r2SCAN meta-GGA predicts that Sc3CuO in Cmcm has an elastic modulus c44 of 47.5 GPa, an elastic modulus c55 of 71.2 GPa and an elastic modulus c66 of 49.8 GPa.